Calculated properties

Q: What does PBE give for S₃SeZn₄ [No. 156]?
A: The me* is 0.15 m_0.

Q: What does PBEsol give for BiS₃Sb [No. 9]?
A: The me* is 0.40 m_0.

Q: What does PBEsol give for Ta3N5 [Cmcm] (-1% biaxial strain in the (001) plane)?
A: The me* is 0.37 m_0.

Task: estimate the PBE result for MgCd3S3Se [R3m] (on the lattice of MgZn3S3Se).
Answer: me* 0.16 m_0

Task: estimate the r²SCAN+D3(BJ)-ATM result for Hf2ZrSiO8 [R3m].
Answer: me* 1.34 m_0

Q: What does PBEsol give for NbW2ReS8 [Pmm2]?
A: The me* is 0.67 m_0.

Task: estimate the PW91 result for Pb₅STe₄ [No. 139].
Answer: me* 0.18 m_0

Task: estimate the PBE result for O₅SiW [No. 107] (remark: doubtful).
Answer: me* 1.09 m_0

Task: estimate the r²SCAN result for BrClH₂Sr₂ [No. 99].
Answer: me* 0.51 m_0

Q: What does r²SCAN give for SrSc2B2O7 [R32]?
A: The me* is 0.62 m_0.

Task: estimate the GLLB-SC result for an atomically thin sheet of MoS₂ (biaxial strain ε∥ = +1.2%).
Answer: me* 0.39 m_0

Task: estimate the r²SCAN result for Ba₃N₂O₁₂Si₆ [No. 147] (ε_[1-100] = -1%, uniaxial).
Answer: me* 0.51 m_0

Q: What does r²SCAN give for kyanite (Al₂O₅Si)?
A: The me* is 0.42 m_0.

Q: What does r²SCAN give for AgBiO2 [R-3m] (+1.5% biaxial strain in the (0001) plane)?
A: The me* is 0.46 m_0.

Task: estimate the PBE+U result for O₉Pb₃SnZr₂ [No. 38] (in the unit cell of Pb₃Zr₂TiO₉).
Answer: me* 0.34 m_0

Q: What does r²SCAN give for HfLaLiO₆Zr [No. 82] (remark: doubtful)?
A: The me* is 1.03 m_0.

Task: estimate the LDA result for orthorhombic Ag₂O₄S [No. 70].
Answer: me* 0.46 m_0

Q: What does PBEsol give for LaNaO₆Zr₂ [No. 38] (remark: doubtful)?
A: The me* is 0.80 m_0.

Task: estimate the PBEsol result for AlInSb₂ [No. 160] (biaxially strained by +1.5% in the (0001) plane, cell otherwise fixed) (remark: doubtful: the gap is so narrow that the bands may be inverted).
Answer: me* 0.02 m_0

Task: estimate the LDA result for PtS₄Zr [No. 164] (remark: doubtful: the gap is so narrow that the bands may be inverted).
Answer: me* 0.52 m_0

Task: estimate the PBEsol result for O₆PbSr₂Zr [No. 87].
Answer: me* 0.39 m_0

Q: What does LDA give for GeO₈Si₂Sn [No. 10] (-0.75% isotropic strain within the (001) plane)?
A: The me* is 0.33 m_0.

Task: estimate the PBE result for Sr2SnTiO6 [Fm-3m] (at 5 GPa) (remark: doubtful).
Answer: me* 3.19 m_0

Task: estimate the PBE result for KLiNb2O6 [R3].
Answer: me* 1.13 m_0

Q: What does GLLB-SC give for orthorhombic SeSn [No. 62] (-1.2% isotropic strain within the (100) plane) (remark: doubtful)?
A: The me* is 0.21 m_0.

Task: estimate the r²SCAN result for GeHf₃O₈ [No. 65] (P = 6 GPa).
Answer: me* 0.75 m_0

Task: estimate the PBE+D2 result for Mo₂SeTe₃ [No. 156] (-2.25% isotropic strain within the (0001) plane).
Answer: me* 0.41 m_0

Task: estimate the r²SCAN result for 2H-AgInO₂ [No. 194] (biaxially strained by -3% in the (0001) plane, cell otherwise fixed) (remark: doubtful: the differences between the cells may be largely numerical noise or rounding).
Answer: me* 0.31 m_0

Q: What does PBEsol give for NaCu3O2 [R-3m] (remark: doubtful)?
A: The me* is 3.09 m_0.

Q: What does rVV10 give for GeO₂Sn [No. 36]?
A: The me* is 0.43 m_0.

Task: estimate the r²SCAN result for Ge₃P₈Sn₃ [No. 146] (remark: doubtful: the gap is so narrow that the bands may be inverted).
Answer: me* 0.29 m_0

Q: What does PBEsol give for AlN₂Y [No. 166]?
A: The me* is 0.31 m_0.